At the r²SCAN+rVV10 level, (1-ethyl-1,4-cyclohexadiene)(ethylbenzene)ruthenium adsorbed on a-Si2N2O surface with 1.7 NH2 nm⁻², 3.4 OH nm⁻² and 3.4 NH nm⁻² (1.18 nm² supercell) (remark: one patch of a glass that a learned potential made; the slab has a lower form) shows a change in the cell's dipole moment on adsorption (positive if its positive end points outward) of 0.15 e Å, a zero-point correction to the adsorption energy of 0.03 eV and a harmonic entropy of adsorption (250 °C, 1 bar) of -198 J/(mol K).

At the transition-state theory on optB88-vdW//r²SCAN+rVV10 level, the reaction MoO2Br2 → MoO2Br* + Br* at a full inhibitor layer of butanethiol (bound by BuSH → C4H9S* + ½ H2; 5.6 per nm²) on pristine (100) surface of TiN (10 Pa gas pressure, 1.78 nm² cell) (remark: not checked against measurements; from a constrained structure, not a true saddle; other bonds change too; the inhibitors move aside, over an unknown barrier; the reference layer relaxed to a lower form; the top is only an upper limit; the top may be a constrained point on the way into the layer; with estimated vibrations) shows a log10 of the net rate per site in s⁻¹, ignoring competing reactions (250 °C) of -10.9 and a log10 of the net rate per site in s⁻¹, ignoring competing reactions (400 °C) of -8.8.

At the r²SCAN+rVV10 level, the reaction O-H* + Mn(EtCp)2 → O-Mn(EtCp)* + EtCpH (Mn(EtCp)2 = bis(ethylcyclopentadienyl)manganese) on amorphous SiO2 surface with an OH density of 4.1 nm⁻² (1.45 nm² supercell) (remark: one patch of a glass that a learned potential made; the slab has a lower form) shows a length of the new Mn-O bond in the product of 1.90 Å.

According to optB88-vdW//r²SCAN+rVV10, the reaction [C5H4N]H* + Ru(EtCp)2 → [C5H4N]Ru(EtCp)* + EtCpH (Ru(EtCp)2 = bis(ethylcyclopentadienyl)ruthenium) at a full inhibitor layer of pyridine (bound by pyridine → C5H4N* + H*; 2.0 per nm²), less one molecule per cell, on a-MoO3 with 4.1 OH/nm² (Mo native oxide model) (1.46 nm² supercell) (remark: not checked against measurements; a structure isn't fully relaxed; from a constrained structure, not a true saddle; one patch of a glass that a learned potential made) has a transition-state energy (relative to the separated reactants) of 1.87 eV and an activation barrier (from the adsorbed state) of 3.05 eV.

According to transition-state theory on optB88-vdW//r²SCAN+rVV10, the reaction [C4H9O3P]H* + MoF6 → [C4H9O3P]MoF5* + HF at a full inhibitor layer of butylphosphonic acid (bound by BuPO3H2 → PC4H10O3* + ½ H2; 5.9 per nm²) on bare Mo(110) (1.54 nm² cell, gas at 10 Pa) (remark: not checked against measurements; each molecule is taken to wait as the bound ion; from a constrained structure, not a true saddle; its electronic state is in doubt; the adsorbed precursor is ionized, so this holds only at about one per cell; the final products' energy is unknown; with estimated vibrations) has a log10 of the net rate per site in s⁻¹, ignoring competing reactions (250 °C) of -33.5, a log10 of the net rate per site in s⁻¹, ignoring competing reactions (400 °C) of -24.6 and a log10 of the net rate per site in s⁻¹, ignoring competing reactions (550 °C) of -19.9.

At the HSE06-D3(BJ)//r²SCAN+rVV10 level, the reaction Si-H* + MoCl5 → Si-Cl* + MoHCl4 on silicon (100)-(2×1) surface in which every dimer carries one NH2 group and one hydrogen atom (NH2 always on the same side of the row) (1.18 nm² supercell) (remark: r2SCAN+rVV10 missed its lab check on barriers; includes a rearrangement of the surface; its electronic state is in doubt; the adsorbed molecule has a nearly broken bond) shows an activation barrier (from the adsorbed state) of 2.41 eV.

At the transition-state theory on optB88-vdW//r²SCAN+rVV10 level, the reaction Ru(tmm)(CO)3 → Ru(CO)3* + tmm* (Ru(tmm)(CO)3 = tricarbonyl(trimethylenemethane)ruthenium) on Ru(0001), with a full layer of H in fcc hollows (1.01 nm² cell, gas at 10 Pa) (remark: r2SCAN+rVV10 missed its lab check on sticking probabilities; another reaction may be faster; the saddle may be that of another motion; with estimated vibrations) shows a log10 of the rate constant of the reaction from the adsorbed state in s⁻¹ (250 °C) of -3.8.

According to transition-state theory on optB88-vdW//r²SCAN+rVV10 (no better than guessing on published processes), the initial uptake of tricarbonyl(2,3-dimethylbutadiene)ruthenium with no inhibitor on bare TiC(100) versus methylated amorphous SiO2 (a model of SiOCH), with 2.8 Si-CH3 and 1.4 OH per nm² (precursor supplied at 10 Pa) (remark: r2SCAN+rVV10 missed its lab check on sticking probabilities; first steps on ideal surfaces, not a film's selectivity; one patch of a glass that a learned potential made; the limits are for a further step that takes 1 s or no time; the slab may have a lower form; this approach missed its lab check on selectivity; uptake on SiOCH may be too low; uptake on TiC(100) may be too high) has a lower limit of log10 of the uptake rate on TiC(100) over that on SiOCH (250 °C) of 8.7, a lower limit of log10 of the uptake rate on TiC(100) over that on SiOCH (350 °C) of 5.3, a upper limit of log10 of the uptake rate on TiC(100) over that on SiOCH (250 °C) of 10.5 and a upper limit of log10 of the uptake rate on TiC(100) over that on SiOCH (350 °C) of 11.0.

According to rev-vdW-DF2//r²SCAN+rVV10, MoO2Br2 adsorbed on a full inhibitor layer of bis(dimethylamino)dimethylsilane (bound by SiMe2(NMe2)2 → SiC4H12N* + C2H6N*; 1.3 per nm²), less one molecule per cell, on bare tungsten(110) (1.48 nm² supercell) (remark: not checked against measurements) has a molecular adsorption energy (negative if bound) of -4.03 eV.

According to optB88-vdW//r²SCAN+rVV10, the reaction Mo(cht)(CO)2* + H2 → MoH(CO)2(cht·H)* on amorphous HfO2 with 6.7 OH per nm², carrying the product of Mo(cht)(CO)3 → Mo(cht)(CO)2* + CO (1.19 nm² cell) (remark: not checked against measurements; one patch of a glass that a learned potential made; the precursor's own reaction is doubtful; the reference surface relaxed to a lower form; the surface rearranged as it relaxed) has a reaction energy (from the separated reactants to the adsorbed products, with the surface annealed) of 0.25 eV.

According to transition-state theory on optB88-vdW//r²SCAN+rVV10, tetrakis(dimethylamido)hafnium adsorbed on a full inhibitor layer of butanethiol (bound by BuSH → C4H9S* + ½ H2; 5.9 per nm²) on bare copper(100) (1.01 nm² supercell) (remark: not checked against measurements; with estimated vibrations) has a log10 of the rate constant of molecular desorption in s⁻¹ (150 °C) of 9.3, a log10 of the rate constant of molecular desorption in s⁻¹ (250 °C) of 11.2 and a log10 of the rate constant of molecular desorption in s⁻¹ (350 °C) of 12.4.

According to optB88-vdW//r²SCAN+rVV10, the reaction Si-H* + RuO4 → Si-(RuO4·H)* on H/Si0.5Ge0.5(100)-(2×1) (two H per dimer, one on each atom) (1.22 nm² supercell) (remark: not checked against measurements; one random arrangement of the alloy) has a reaction energy (from the separated reactants to the adsorbed products) of -2.71 eV.